{"compound": "methylated amorphous SiO2 (a model of SiOCH), with 2.8 Si-CH3 and 1.4 OH per nm²", "system": "reaction O-H* + SiH3Me → O-SiH2Me* + H2 (SiH3Me = methylsilane), 1.45 nm² cell, gas at 10 Pa", "method": "transition-state theory on r²SCAN+rVV10", "remark": "not checked against measurements; one patch of a glass that a learned potential made; the slab may have a lower form", "log10 of the pre-exponential factor for product desorption in s⁻¹ at 250 °C": 12.2, "lg(k_des/s⁻¹) for gaseous product desorption, T = 250 °C": 12.7}